| Compound | Case | Theory | Remark | Result |
|---|---|---|---|---|
| Mn_i in amorphous Si3N4 | defect charge +2, energetically preferred site of each cell, arithmetic mean over cells | r2SCAN | a learned potential made the glass; the guest binds to a flaw of the glass in some cells | Bader charge of Mn 1.38 e; net magnetic moment (spin) 5 μB |
| Mn_i in amorphous HfSiO4 | q = +2, mean over supercells | r2SCAN | a learned potential made the glass | Bader charge of Mn at the migration saddle point 1.53 e; saddle-point net spin moment for migration 5 μB; d_min(Mn–X), X = any atom, migration saddle point 1.95 angstrom; E_strain(TS) of the amorphous host, migration 2.11 eV |